Calculations on a V_Hf center in monoclinic hafnia (overall spin moment 1 μB when the defect charge is -1, 0 μB when it is -2, metastable arrangement when it is -2) with r2SCAN (remark: one charge is never the lowest (negative U); one vibration describes it poorly; the host also self-traps holes; from an extrapolated curve; such barriers missed their lab check, and real ones can be far lower) yield a classical hole trapping barrier from configuration-coordinate potential energy curves, defect charge -2 before capture of 0.01 eV and a Marcus activation energy for hole capture by the defect in charge state -2 of 0.00 eV.